Relaxed structures from a DFT study of these cases:
- an N vacancy with added 2 F near the interface of Al2O3 on Al0.25Ga0.75N(0001)
- an N vacancy near the interface of Al2O3 on Al0.25Ga0.75N(0001)

They can include metastable forms and reference structures, such as a clean host or a free molecule. Learned potentials proposed many of the starting structures, and made any amorphous part.

A periodic cell (Al71F2Ga56H4N74O79, net moment 1 μB), relaxed in HSE06:
286
Lattice="11.4785 0 0 -0.4415 11.47 0 -0.3357 -0.4538 23.5157" pbc="T T T"
N 3.485 0.877 0.02
N 5.572 3.17 0.041
N 2.524 3.99 0.123
N 10.941 4.79 0.115
N 7.832 5.488 0.066
N 0.793 10.082 0.064
N 0.35 1.677 0.199
N 8.715 2.393 0.151
N 4.708 6.281 0.197
N 6.917 8.585 0.186
N 6.531 0.157 0.317
N 1.73 7.072 0.274
N 10.03 7.839 0.329
N 3.944 9.322 0.254
N 9.106 10.913 0.326
Al 5.169 1.45 0.725
Ga 2.177 2.17 0.723
Ga 10.468 3.001 0.746
Ga 7.342 3.711 0.683
Ga 4.316 4.456 0.759
Ga 1.214 5.247 0.799
Ga 9.562 5.993 0.807
Ga 6.531 6.758 0.778
Al 3.482 7.562 0.837
Ga 0.348 8.339 0.845
Ga 2.561 10.614 0.756
Ga 10.947 11.333 0.798
Al 8.279 0.713 0.877
Ga 8.659 9.086 0.9
Al 5.663 9.827 0.855
N 5.168 1.38 2.672
N 2.148 2.157 2.701
N 10.508 2.961 2.699
N 7.396 3.716 2.68
N 4.312 4.479 2.716
N 6.519 6.785 2.733
N 3.394 7.54 2.723
N 5.663 9.876 2.736
N 2.547 10.653 2.719
N 10.941 11.361 2.738
N 8.242 0.673 2.753
N 1.232 5.291 2.752
N 9.605 6.002 2.761
N 0.387 8.29 2.783
N 8.722 9.079 2.815
Al 6.507 0.165 3.321
Al 3.439 0.917 3.327
Ga 0.354 1.686 3.339
Ga 8.73 2.466 3.35
Ga 5.638 3.188 3.303
Ga 2.547 3.97 3.33
Ga 4.75 6.267 3.347
Ga 3.873 9.343 3.321
Ga 10.944 4.736 3.376
Ga 7.827 5.49 3.356
Al 1.677 7.032 3.367
Ga 10.064 7.793 3.379
Ga 6.952 8.563 3.402
Ga 0.795 10.099 3.373
Ga 9.16 10.878 3.389
N 6.54 0.151 5.218
N 3.407 0.877 5.257
N 0.302 1.708 5.297
N 8.781 2.464 5.31
N 5.652 3.207 5.257
N 2.547 3.973 5.282
N 10.927 4.692 5.337
N 7.813 5.525 5.31
N 4.8 6.287 5.303
N 1.664 7.022 5.266
N 10.036 7.821 5.33
N 3.857 9.349 5.263
N 0.81 10.105 5.312
N 9.18 10.823 5.341
N 6.994 8.541 5.35
Ga 5.218 1.419 5.839
Al 2.548 10.566 5.847
Ga 8.298 0.664 5.921
Ga 2.076 2.201 5.893
Al 10.5 2.946 5.944
Ga 7.415 3.719 5.923
Ga 4.325 4.483 5.892
Ga 1.222 5.243 5.946
Ga 9.604 6.012 5.921
Al 6.533 6.786 5.908
Ga 3.436 7.552 5.903
Ga 0.346 8.311 5.933
Al 8.739 9.07 5.928
Ga 5.639 9.846 5.901
Ga -0.083 -0.096 5.958
N 2.571 10.521 7.729
N 5.201 1.421 7.789
N 4.28 4.455 7.835
N 6.539 6.784 7.793
N 8.762 9.087 7.823
N 5.598 9.855 7.846
N -0.035 -0.058 7.918
N 8.303 0.692 7.877
N 2.066 2.214 7.891
N 10.507 2.893 7.855
N 7.433 3.677 7.879
N 1.256 5.209 7.919
N 9.619 6 7.862
N 3.446 7.582 7.851
N 0.355 8.306 7.883
Ga 3.411 0.873 8.115
Ga 4.77 6.261 8.416
Ga 6.971 8.595 8.439
Ga 6.521 0.167 8.498
Al 8.756 2.436 8.466
Ga 5.625 3.19 8.468
Al 2.578 3.957 8.492
Ga 10.91 4.709 8.502
Ga 7.843 5.503 8.473
Ga 1.687 7.041 8.499
Ga 10.065 7.782 8.507
Al 3.877 9.333 8.451
Ga 0.83 10.085 8.537
Ga 9.213 10.872 8.498
Al 0.339 1.683 8.556
F 3.43 0.493 9.967
N 4.79 6.221 10.332
N 3.899 9.325 10.34
N 6.519 0.176 10.439
N 8.778 2.468 10.351
N 5.576 3.171 10.41
N 2.635 4.014 10.399
N 7.814 5.511 10.421
N 6.959 8.665 10.369
N 9.254 10.871 10.446
N 0.288 1.706 10.504
N 10.872 4.706 10.468
N 1.697 7.046 10.47
N 10.077 7.76 10.455
N 0.906 10.075 10.508
Ga 7.392 3.692 10.932
Ga 1.218 5.233 10.889
Ga 8.322 0.668 11.048
Al 4.385 4.515 11.022
Ga 6.51 6.842 10.971
Ga 3.521 7.539 10.958
Ga 8.756 9.101 11
Al 5.617 9.887 11.002
Al 10.448 2.955 11.058
Ga 0.355 8.28 11.144
Ga -0.025 -0.164 11.194
Ga 2.03 2.312 11.212
Ga 9.54 6.01 11.174
Al 2.658 10.489 11.182
Ga 5.242 1.41 11.266
O 4.218 0.041 12.132
H 8.311 0.728 12.591
O 1.109 5.085 12.716
O 6.611 7.281 12.747
O 7.372 3.452 12.787
O 4.755 4.847 12.772
O 3.88 7.502 12.771
O 9.054 8.964 12.829
O 5.543 9.825 12.755
O 4.83 2.251 12.914
O 10.405 3.044 12.886
F 2.139 10.069 12.947
O 9.032 6.126 13.02
O 0.198 7.92 13.047
O -0.313 10.805 13.033
O 1.842 2.603 13.123
Al 8.152 7.646 13.559
Al 5.737 3.538 13.698
Al 0.475 3.689 13.734
Al 5.35 8.29 13.69
Al 4.327 10.835 13.715
Al 8.783 2.908 13.773
Al 3.971 6.08 13.813
Al 0.822 6.445 13.794
Al 3.364 2.205 13.943
Al 10.537 9.203 13.959
Al 1.06 11.114 14.254
O 8.719 1.326 14.63
O -0.351 5.397 14.629
O 3.129 0.543 14.668
O 2.389 6.203 14.663
O 5.604 0.471 14.829
Al 9.34 5.735 14.807
O 6.981 8.552 14.77
O 4.26 9.394 14.798
O 4.148 3.595 14.882
O 5.082 6.82 14.938
O 9.59 7.617 15.013
O 6.724 2.972 15.131
O 9.057 3.99 15.097
O 9.459 10.215 15.129
O 0.46 0.789 15.169
O 0.667 9.618 15.166
Al 10.169 0.464 15.292
Al 7.097 1.151 15.46
O 0.771 3.386 15.466
O 7.518 5.871 15.55
Al 7.998 9.557 15.85
Al 6.505 7.257 16.02
Al 7.522 4.178 16.231
Al 4.613 0.742 16.364
Al -0.143 4.766 16.38
Al 2.349 6.353 16.435
O 7.29 11.041 16.419
Al 4.027 9.049 16.476
Al 0.516 1.962 16.605
Al 4.356 3.862 16.614
O 2.52 8.115 16.708
O 10.281 1.314 16.813
Al 0.966 9.082 16.8
O 9.736 5.717 16.863
O 0.736 6.164 16.911
Al 9.623 7.493 16.934
O 7.973 8.197 17.007
O 6.19 1.365 17.067
O 3.803 2.219 17.079
O 5.295 7.983 17.214
O 5.927 4.436 17.262
O 3.256 5.109 17.308
O 10.786 8.777 17.344
O 3.959 10.665 17.273
O -0.231 3.434 17.612
O 8.489 3.727 17.712
Al 7.186 0.292 17.951
O 1.505 1.344 18.03
Al 9.602 2.407 18.003
O 1.561 9.799 18.37
Al 9.071 5.269 18.604
O 8.484 1.122 18.692
Al 3.221 2.213 18.772
O 9.711 7.126 18.913
Al 5.049 7.598 18.931
Al 10.263 9.207 19.015
Al 1.516 -0.093 19.116
Al 5.871 4.557 19.081
O 5.894 10.706 19.082
O 2.093 3.589 19.22
O 8.67 10.032 19.233
Al 4.077 10.566 19.207
O -0.639 10.923 19.202
Al 2.919 5.215 19.253
O 4.632 5.936 19.313
O 3.731 8.739 19.281
Al 0.269 3.369 19.374
O 1.68 6.566 19.379
O 3.392 0.517 19.46
O 10.555 2.062 19.521
O 4.751 3.195 19.505
O 10.628 4.851 19.548
Al 1.942 8.368 19.544
Al 9.843 0.394 19.588
O 7.512 5.133 19.598
Al -0.185 6.582 19.72
Al 7.094 9.601 19.727
O 6.476 8.013 19.804
O 0.12 8.434 19.977
O 1.583 -0.351 21.026
O 6.699 2.002 21.213
O 0.541 3.531 21.237
O 3.035 5.029 21.178
O 3.98 10.533 21.193
O 9.275 0.522 21.307
O 3.398 2.192 21.434
Al 5.204 2.843 21.406
O 5.773 4.666 21.406
O 2.045 8.587 21.359
O 8.918 3.764 21.482
Al 7.573 5.039 21.524
O 10.816 6.297 21.482
O 7.213 9.669 21.498
Al 3.179 0.368 21.555
O 8.003 6.838 21.611
O 4.814 7.554 21.605
O 10.003 9.193 21.618
Al 0.469 9.512 21.635
Al 10.577 4.47 21.712
Al 8.314 2.035 21.772
Al 2.235 3.546 21.756
Al 4.457 5.809 21.845
Al 6.611 7.985 21.756
Al 3.668 8.922 21.902
Al 9.611 7.457 22.02
Al 8.726 10.386 22.025
H 0.01 1.204 22.696
H 6.223 -0.316 22.808
H 1.36 6.641 22.772

A periodic cell (Al71F2Ga56H4N74O79, net moment 1 μB), relaxed in HSE06:
286
Lattice="11.4785 0 0 -0.4415 11.47 0 -0.3357 -0.4538 23.5157" pbc="T T T"
N 3.487 0.887 0.016
N 5.572 3.18 0.045
N 2.526 4 0.119
N 10.945 4.798 0.112
N 7.838 5.497 0.073
N 0.797 10.094 0.064
N 0.353 1.685 0.201
N 8.721 2.4 0.156
N 4.707 6.292 0.206
N 6.916 8.594 0.186
N 6.531 0.166 0.318
N 1.731 7.083 0.278
N 10.034 7.846 0.33
N 3.942 9.331 0.252
N 9.108 10.922 0.328
Al 5.17 1.459 0.725
Ga 2.18 2.18 0.719
Ga 10.473 3.01 0.746
Ga 7.346 3.72 0.685
Ga 4.315 4.467 0.763
Ga 1.216 5.256 0.797
Ga 9.567 6.001 0.805
Ga 6.534 6.765 0.779
Al 3.482 7.574 0.841
Ga 0.351 8.352 0.846
Ga 2.562 10.625 0.755
Ga 10.95 11.342 0.801
Al 8.28 0.721 0.879
Ga 8.66 9.095 0.897
Al 5.661 9.836 0.855
N 5.168 1.393 2.674
N 2.151 2.168 2.699
N 10.511 2.971 2.701
N 7.396 3.727 2.685
N 4.312 4.49 2.723
N 6.52 6.798 2.734
N 3.395 7.557 2.728
N 5.659 9.889 2.741
N 2.549 10.668 2.72
N 10.943 11.373 2.745
N 8.24 0.684 2.757
N 1.235 5.301 2.752
N 9.608 6.013 2.759
N 0.389 8.306 2.786
N 8.721 9.091 2.813
Al 6.504 0.179 3.327
Al 3.44 0.93 3.329
Ga 0.36 1.699 3.342
Ga 8.732 2.476 3.348
Ga 5.638 3.197 3.309
Ga 2.546 3.978 3.333
Ga 4.751 6.282 3.344
Ga 3.869 9.361 3.331
Ga 10.945 4.747 3.374
Ga 7.83 5.503 3.352
Al 1.678 7.043 3.365
Ga 10.065 7.805 3.374
Ga 6.951 8.577 3.401
Ga 0.801 10.114 3.382
Ga 9.16 10.889 3.386
N 6.531 0.171 5.229
N 3.409 0.893 5.26
N 0.312 1.724 5.303
N 8.784 2.474 5.31
N 5.651 3.217 5.269
N 2.546 3.976 5.287
N 10.924 4.706 5.332
N 7.814 5.543 5.307
N 4.798 6.308 5.301
N 1.665 7.032 5.262
N 10.035 7.836 5.324
N 3.849 9.375 5.28
N 0.82 10.124 5.325
N 9.175 10.838 5.34
N 6.992 8.56 5.352
Ga 8.293 0.678 5.92
Ga 5.202 1.431 5.862
Ga 2.089 2.201 5.915
Al 10.504 2.96 5.942
Ga 7.422 3.736 5.912
Ga 4.321 4.505 5.883
Ga 1.22 5.252 5.939
Ga 9.606 6.028 5.918
Al 6.533 6.803 5.903
Ga 3.431 7.571 5.903
Ga 0.346 8.322 5.924
Al 8.74 9.084 5.926
Ga 5.637 9.863 5.906
Al 2.552 10.603 5.88
Ga 11.391 -0.079 5.952
N 5.19 1.444 7.83
N 4.274 4.485 7.824
N 6.54 6.805 7.789
N 3.439 7.609 7.848
N 8.765 9.1 7.822
N 2.577 10.576 7.782
N -0.049 -0.038 7.904
N 8.293 0.706 7.882
N 2.078 2.216 7.93
N 10.507 2.905 7.853
N 7.444 3.702 7.867
N 1.251 5.213 7.905
N 9.623 6.018 7.859
N 0.355 8.317 7.867
N 5.596 9.876 7.854
Ga 3.421 0.893 8.267
Ga 5.635 3.24 8.427
Ga 4.765 6.294 8.413
Ga 6.976 8.612 8.433
Ga 6.519 0.181 8.499
Al 8.757 2.452 8.458
Al 2.576 3.98 8.488
Ga 10.908 4.721 8.5
Ga 7.849 5.529 8.467
Ga 1.681 7.045 8.49
Ga 10.073 7.797 8.514
Al 3.872 9.354 8.466
Ga 0.809 10.098 8.517
Ga 9.209 10.885 8.495
Al 0.333 1.694 8.556
F 3.711 0.486 10.257
N 8.771 2.476 10.342
N 4.792 6.253 10.322
N 3.898 9.349 10.341
N 5.602 3.26 10.367
N 2.639 4.038 10.389
N 7.82 5.542 10.416
N 1.683 7.018 10.436
N 6.963 8.694 10.364
N 0.841 10.086 10.443
N 9.237 10.888 10.442
N 6.488 0.197 10.473
N 0.286 1.715 10.501
N 10.859 4.706 10.467
N 10.081 7.77 10.46
Ga 7.418 3.735 10.92
Ga 1.205 5.231 10.887
Al 4.379 4.56 10.99
Ga 6.507 6.867 10.967
Ga 3.488 7.554 10.995
Ga 8.768 9.11 11.003
Al 5.605 9.877 10.968
Ga 8.325 0.683 11.057
Ga 5.282 1.543 11.11
Al 10.442 2.956 11.056
Ga -0.027 -0.158 11.166
Ga 2.039 2.328 11.175
Ga 9.547 6.028 11.182
Ga 0.381 8.269 11.184
Al 2.513 10.249 11.306
F 2.15 8.844 12.291
H 8.336 0.72 12.597
O 7.324 3.346 12.748
O 1.106 5.032 12.715
O 6.662 7.35 12.726
O 4.038 7.359 12.747
O 5.349 9.883 12.71
O 4.748 4.72 12.754
O 9.067 8.999 12.833
O 4.758 2.012 12.853
O 10.38 3.004 12.881
O 2.702 11.127 12.893
O 9.011 6.101 13.016
O -0.179 10.742 12.975
O 1.829 2.524 13.094
O 0.067 7.822 13.087
Al 5.694 3.385 13.65
Al 8.201 7.657 13.57
Al 0.46 3.636 13.728
Al 5.354 8.251 13.687
Al 8.746 2.848 13.762
Al 4.016 5.99 13.824
Al 0.801 6.39 13.803
Al 4.224 10.735 13.81
Al 10.594 9.236 13.923
Al 3.311 2.151 13.992
Al 1.59 -0.239 14.225
O 8.675 1.275 14.632
O -0.377 5.33 14.616
O 2.405 6.18 14.635
O 5.523 0.41 14.828
Al 9.315 5.694 14.81
O 6.967 8.555 14.767
O 4.244 9.295 14.833
O 4.158 3.528 14.855
O 5.117 6.747 14.945
O 9.55 7.578 15.014
O 0.402 0.826 15.075
O 3.044 0.762 15.098
O 6.691 2.908 15.098
O 9.01 3.946 15.07
O 0.773 9.694 15.123
O 9.488 10.196 15.12
Al 10.144 0.453 15.29
Al 7.033 1.083 15.45
O 0.817 3.373 15.456
O 7.52 5.838 15.571
Al 8.015 9.535 15.844
Al 6.516 7.235 16.024
Al 7.493 4.131 16.208
Al 4.483 0.767 16.372
Al -0.127 4.746 16.367
Al 2.354 6.359 16.408
O 7.276 11.009 16.407
Al 4.03 9.032 16.529
Al 0.536 1.94 16.578
Al 4.344 3.866 16.602
O 2.514 8.11 16.719
O 10.295 1.289 16.809
O 9.747 5.684 16.847
Al 0.99 9.123 16.767
O 0.737 6.161 16.86
Al 9.636 7.467 16.917
O 6.142 1.324 17.044
O 7.982 8.181 17.003
O 3.822 2.283 17.175
O 5.304 7.958 17.224
O 5.922 4.409 17.252
O 3.258 5.125 17.291
O 10.806 8.774 17.296
O 3.945 10.654 17.292
O -0.228 3.418 17.593
O 8.479 3.702 17.692
Al 7.159 0.277 17.934
O 1.49 1.34 18.022
Al 9.598 2.388 17.982
O 1.558 9.809 18.364
Al 9.073 5.244 18.577
O 8.473 1.099 18.665
Al 3.273 2.247 18.849
O 9.723 7.119 18.875
Al 5.053 7.588 18.942
Al 10.275 9.21 18.971
Al 1.512 -0.081 19.106
Al 5.881 4.55 19.069
O 5.893 10.694 19.085
O 2.1 3.6 19.235
Al 2.912 5.232 19.246
O 8.678 10.015 19.223
Al 4.073 10.564 19.207
O -0.642 10.923 19.187
O 4.636 5.924 19.308
O 3.728 8.73 19.273
Al 0.269 3.353 19.358
O 1.669 6.569 19.361
O 3.393 0.523 19.472
O 10.536 2.06 19.51
O 10.63 4.843 19.533
Al 1.931 8.372 19.528
Al 9.834 0.385 19.573
O 4.787 3.197 19.557
O 7.519 5.126 19.589
Al -0.193 6.58 19.707
Al 7.101 9.595 19.723
O 6.478 8.008 19.811
O 0.109 8.436 19.96
O 1.575 -0.345 21.021
O 6.704 2 21.236
O 0.536 3.521 21.231
O 3.031 5.047 21.18
O 3.974 10.529 21.191
O 9.275 0.522 21.299
O 2.036 8.589 21.349
O 3.393 2.2 21.426
Al 5.219 2.856 21.428
O 5.782 4.683 21.431
Al 3.175 0.372 21.546
O 8.92 3.767 21.484
Al 7.579 5.046 21.523
O 10.81 6.297 21.47
O 7.222 9.669 21.495
O 8.007 6.843 21.612
O 4.811 7.558 21.604
O 10.012 9.197 21.631
Al 0.463 9.52 21.628
Al 2.232 3.558 21.748
Al 10.579 4.47 21.703
Al 8.323 2.037 21.775
Al 6.611 7.989 21.756
Al 4.457 5.814 21.853
Al 3.659 8.922 21.899
Al 9.616 7.462 22.02
Al 8.732 10.389 22.025
H 0.012 1.211 22.697
H 6.224 -0.306 22.81
H 1.364 6.653 22.775

A periodic cell (Al71F2Ga56H4N74O79, charge -1), relaxed in HSE06:
286
Lattice="11.4785 0 0 -0.4415 11.47 0 -0.3357 -0.4538 23.5157" pbc="T T T"
N 3.497 0.89 0.018
N 5.581 3.186 0.047
N 2.533 4.005 0.12
N 10.957 4.801 0.114
N 7.847 5.504 0.071
N 0.804 10.097 0.067
N 0.365 1.688 0.203
N 8.732 2.405 0.155
N 4.714 6.3 0.204
N 6.926 8.602 0.186
N 6.544 0.172 0.319
N 1.742 7.092 0.287
N 10.047 7.852 0.329
N 3.953 9.339 0.253
N 9.121 10.927 0.326
Al 5.18 1.465 0.729
Ga 2.192 2.186 0.729
Ga 7.356 3.727 0.687
Ga 10.488 3.013 0.753
Ga 4.324 4.474 0.766
Ga 1.229 5.263 0.806
Ga 9.58 6.007 0.809
Ga 6.542 6.773 0.78
Ga 2.572 10.631 0.763
Ga 10.963 11.347 0.811
Al 8.293 0.726 0.882
Al 3.494 7.585 0.852
Ga 0.361 8.361 0.86
Ga 8.673 9.1 0.901
Al 5.671 9.844 0.861
N 5.188 1.406 2.67
N 2.17 2.182 2.7
N 10.537 2.981 2.705
N 7.417 3.741 2.679
N 4.326 4.508 2.722
N 6.535 6.813 2.733
N 3.412 7.578 2.738
N 5.672 9.9 2.744
N 2.566 10.683 2.72
N 8.262 0.693 2.755
N 1.256 5.317 2.759
N 9.629 6.028 2.761
N 0.409 8.324 2.8
N 8.739 9.102 2.815
N 10.968 11.382 2.753
Al 6.523 0.191 3.331
Al 3.46 0.944 3.34
Ga 8.754 2.489 3.345
Ga 5.655 3.213 3.307
Ga 0.387 1.709 3.365
Ga 2.564 3.987 3.35
Ga 10.967 4.761 3.381
Ga 7.848 5.52 3.353
Ga 4.766 6.3 3.355
Al 1.698 7.06 3.383
Ga 10.086 7.822 3.388
Ga 6.967 8.593 3.408
Ga 3.881 9.385 3.359
Ga 0.832 10.133 3.415
Ga 9.185 10.9 3.396
N 6.561 0.184 5.221
N 3.438 0.917 5.248
N 0.35 1.736 5.32
N 8.815 2.494 5.296
N 5.675 3.247 5.252
N 2.567 3.989 5.299
N 10.955 4.726 5.337
N 7.84 5.569 5.3
N 4.817 6.339 5.308
N 1.69 7.055 5.279
N 10.066 7.86 5.335
N 3.86 9.414 5.306
N 9.212 10.851 5.342
N 7.015 8.58 5.354
N 0.867 10.151 5.359
Ga 8.324 0.695 5.911
Ga 5.221 1.452 5.866
Al 10.537 2.974 5.94
Ga 7.447 3.755 5.898
Ga 4.343 4.526 5.885
Ga 9.633 6.048 5.919
Al 6.556 6.825 5.91
Ga 3.454 7.61 5.926
Al 8.762 9.104 5.937
Ga 5.655 9.884 5.922
Ga -0.053 -0.065 5.983
Ga 2.141 2.2 5.976
Ga 1.252 5.27 5.956
Ga 0.379 8.353 5.953
Al 2.591 10.672 5.968
N 5.268 1.486 7.772
N 10.54 2.927 7.842
N 7.491 3.735 7.838
N 4.295 4.519 7.822
N 6.563 6.824 7.792
N 8.782 9.118 7.829
N -0.009 -0.034 7.939
N 8.352 0.723 7.856
N 2.116 2.239 7.949
N 1.286 5.249 7.93
N 9.656 6.04 7.855
N 3.462 7.654 7.873
N 0.385 8.352 7.898
N 5.611 9.886 7.863
N 2.625 10.673 7.874
Al 8.786 2.471 8.434
Ga 5.681 3.268 8.399
Ga 4.785 6.321 8.412
Ga 6.987 8.635 8.45
Ga 6.565 0.208 8.465
Al 0.374 1.715 8.544
Al 2.604 3.983 8.484
Ga 10.936 4.738 8.493
Ga 7.878 5.546 8.461
Ga 1.712 7.083 8.511
Ga 10.091 7.82 8.511
Al 3.879 9.412 8.517
Ga 9.241 10.902 8.509
Ga 0.879 10.131 8.582
Ga 3.561 1.001 8.661
N 8.781 2.498 10.31
N 5.643 3.319 10.324
N 4.791 6.281 10.324
N 6.531 0.214 10.394
N 2.658 4.016 10.41
N 7.842 5.548 10.403
N 6.955 8.697 10.378
N 3.849 9.397 10.414
N 0.262 1.732 10.483
N 10.889 4.719 10.459
N 1.713 7.058 10.481
N 10.069 7.767 10.457
N 0.875 10.021 10.543
N 9.251 10.892 10.455
Ga 5.038 1.518 10.809
Ga 7.415 3.73 10.899
Ga 1.228 5.265 10.889
Ga 8.299 0.71 11.02
Al 10.426 2.971 11.035
Al 4.421 4.564 10.991
Ga 6.527 6.866 10.957
Ga 3.53 7.576 11.002
Ga 8.754 9.121 11.011
Al 5.61 9.938 11.015
Ga -0.022 -0.176 11.206
Ga 1.898 2.44 11.185
Ga 9.553 6.018 11.171
Ga 0.335 8.257 11.153
Al 2.54 10.426 11.419
F 2.406 0.668 11.605
F 4.573 -0.051 12.023
H 8.374 0.788 12.56
O 4.589 2.252 12.726
O 7.33 3.38 12.732
O 4.784 4.83 12.729
O 1.081 5.101 12.709
O 6.656 7.207 12.745
O 3.892 7.418 12.808
O 9.071 8.939 12.835
O 5.526 9.689 12.757
O 10.364 3.037 12.862
O 9.065 6.084 13.022
O -0.264 10.74 13.023
O 1.776 2.656 13.055
O 0.213 7.91 13.064
O 2.487 10.278 13.212
Al 5.668 3.425 13.568
Al 8.193 7.602 13.559
Al 8.73 2.839 13.733
Al 0.414 3.705 13.725
Al 5.392 8.162 13.709
Al 4.255 10.579 13.716
Al 3.975 5.978 13.844
Al 0.816 6.435 13.815
Al 3.265 2.282 13.947
Al 10.567 9.208 13.961
Al 1.148 11.079 14.248
O 8.662 1.265 14.618
O -0.356 5.344 14.631
O 5.487 0.38 14.714
O 2.38 6.174 14.681
O 4.101 3.659 14.834
Al 9.328 5.674 14.823
O 7.01 8.459 14.768
O 3.028 0.806 14.942
O 4.39 9.241 14.889
O 6.642 2.905 15.047
O 5.116 6.691 14.954
O 9.604 7.562 15.022
O 0.427 0.755 15.104
O 9.011 3.922 15.06
O 9.445 10.177 15.129
O 0.655 9.611 15.195
Al 10.147 0.429 15.259
Al 6.99 1.051 15.364
O 0.783 3.355 15.443
O 7.539 5.815 15.574
Al 7.988 9.501 15.841
Al 6.513 7.19 16.035
Al 7.477 4.099 16.178
Al 4.452 0.748 16.255
Al -0.122 4.73 16.382
Al 2.346 6.349 16.446
O 7.214 10.966 16.365
Al 4.042 9.012 16.543
Al 0.526 1.909 16.553
Al 4.336 3.876 16.581
O 2.511 8.101 16.742
O 10.281 1.278 16.78
Al 0.964 9.079 16.815
O 9.753 5.666 16.853
O 0.734 6.137 16.916
Al 9.633 7.451 16.929
O 6.107 1.304 16.96
O 7.982 8.156 17.015
O 3.8 2.272 17.107
O 5.917 4.401 17.241
O 5.305 7.919 17.241
O 3.257 5.117 17.322
O 3.903 10.661 17.254
O 10.788 8.747 17.355
O -0.234 3.395 17.592
O 8.464 3.687 17.679
Al 7.122 0.271 17.871
O 1.486 1.327 18.016
Al 9.582 2.369 17.954
O 1.551 9.796 18.391
O 8.448 1.071 18.619
Al 9.068 5.223 18.577
Al 3.243 2.226 18.783
O 9.71 7.084 18.898
Al 5.053 7.578 18.958
Al 10.257 9.195 19.013
Al 1.498 -0.089 19.116
Al 5.875 4.536 19.056
O 5.867 10.7 19.052
O 2.09 3.579 19.232
O 8.662 10.01 19.237
Al 4.046 10.568 19.174
O -0.656 10.914 19.204
Al 2.916 5.208 19.255
O 4.641 5.915 19.328
O 3.727 8.728 19.266
Al 0.255 3.329 19.354
O 1.676 6.556 19.383
O 3.379 0.526 19.463
O 10.505 2.045 19.494
O 4.77 3.187 19.532
O 10.63 4.82 19.538
Al 1.933 8.358 19.546
Al 9.804 0.372 19.557
O 7.512 5.109 19.587
Al -0.193 6.559 19.707
Al 7.073 9.62 19.726
O 6.476 8.023 19.82
O 0.108 8.417 19.98
O 1.574 -0.345 21.028
O 6.704 2.005 21.228
O 0.533 3.494 21.232
O 3.033 5.031 21.183
O 3.971 10.532 21.18
O 9.258 0.521 21.287
O 3.403 2.196 21.441
Al 5.213 2.853 21.42
O 5.78 4.674 21.434
O 2.042 8.589 21.358
Al 3.179 0.373 21.548
O 8.921 3.766 21.486
Al 7.577 5.044 21.522
O 10.812 6.283 21.473
O 7.206 9.687 21.499
O 8.008 6.845 21.609
O 4.811 7.56 21.603
O 10.004 9.195 21.623
Al 0.467 9.518 21.637
Al 10.584 4.459 21.706
Al 8.321 2.039 21.776
Al 2.232 3.543 21.751
Al 6.615 7.996 21.756
Al 4.458 5.812 21.85
Al 3.666 8.93 21.902
Al 9.621 7.455 22.018
Al 8.728 10.392 22.023
H 0.027 1.213 22.7
H 6.238 -0.303 22.811
H 1.375 6.664 22.784
